DFT results

- a-Si3N4 slab terminated by NH2 (4.3 nm⁻²) and NH (4.3 nm⁻²), reaction Mo(CO)6 → MoC6O6(NH2)* (in which the surface's Si-N bond parts, with what it took from the surface in brackets) at a full inhibitor layer of 1,2,4-triazole (bound by triazole + NH2* → C2H2N3* + NH3; 3.4 per nm²), surface cell area 1.16 nm²: ωB97M-V//r²SCAN+rVV10 (remark: not checked against measurements; its edge-sharing tetrahedra may be unusually reactive; one patch of a glass that a learned potential made; the slab has a lower form) transition-state energy (relative to the separated reactants) 1.41 eV, activation barrier (from the adsorbed state) 2.16 eV, shift of the transition-state energy by the inhibitor (inhibited less uninhibited surface, each at its best site) 0.25 eV, reaction energy (from the separated reactants to the adsorbed products) -0.24 eV
- bare Ru(0001) surface, reaction Hf(MeCp)2Me(OMe) → C14H19HfO* + H* (by C-H scission; Hf(MeCp)2Me(OMe) = methoxo(methyl)bis(methylcyclopentadienyl)hafnium) at a full inhibitor layer of ethanol (bound by EtOH → C2H5O* + ½ H2; 5.7 per nm²), less one molecule per cell,, surface cell area 1.57 nm²: optB88-vdW//r²SCAN+rVV10 (remark: not checked against measurements; an unconfirmed saddle; the inhibitors move aside, over an unknown barrier) transition-state energy (relative to the separated reactants) 0.14 eV, activation barrier (from the adsorbed state) 0.98 eV, shift of the transition-state energy by the inhibitor (inhibited less uninhibited surface, each at its best site) 1.71 eV
- amorphous SiO2 with 4.1 OH per nm², reaction O-H* + Mo(PhEt)2 → O-Mo(PhEt)(PhEt·H)* (Mo(PhEt)2 = bis(ethylbenzene)molybdenum) at a full inhibitor layer of acetic acid (bound by AcOH + OH* → C2H3O2* + H2O; 3.4 per nm²), 1.45 nm² cell: HSE06-D3(BJ)//r²SCAN+rVV10 (remark: not checked against measurements; a spectator ligand has slipped on or left its metal; one patch of a glass that a learned potential made; the slab has a lower form) transition-state energy (relative to the separated reactants) 1.64 eV, activation barrier (from the adsorbed state) 2.38 eV, shift of the transition-state energy by the inhibitor (inhibited less uninhibited surface, each at its best site) 1.73 eV, reaction energy (from the separated reactants to the adsorbed products) 1.57 eV
- amorphous Al2O3 with 7.2 OH per nm², reaction O-H* + Hf(NMe2)4 → O-Hf(NMe2)3* + HNMe2 (Hf(NMe2)4 = tetrakis(dimethylamido)hafnium) at a full inhibitor layer of bis(dimethylamino)dimethylsilane (bound by SiMe2(NMe2)2 + H* → SiC4H12N* + C2H7N; 1.8 per nm²), 1.11 nm² cell: optB88-vdW//r²SCAN+rVV10 (remark: not checked against measurements; one patch of a glass that a learned potential made; the slab has a lower form; the top may be a constrained point on the way into the layer) transition-state energy (relative to the separated reactants) -0.49 eV, activation barrier (from the adsorbed state) 0.37 eV
- bare W(110) surface, reaction [C2H5S]* + HfCp(NMe2)3 → NMe2* + [C2H5S]Hf(C5H5)(NMe2)2 (HfCp(NMe2)3 = (cyclopentadienyl)tris(dimethylamido)hafnium) at a full inhibitor layer of ethanethiol (bound by EtSH → C2H5S* + ½ H2; 6.1 per nm²), surface cell area 1.48 nm²: optB88-vdW//r²SCAN+rVV10 (remark: not checked against measurements; from a constrained structure, not a true saddle) transition-state energy (relative to the separated reactants) 5.95 eV, activation barrier (from the adsorbed state) 6.53 eV